compound, symmetry, functional, magnetic moment per atom [μB/atom]
V3In, "Pm-3n, No. 223", r²SCAN, 0.5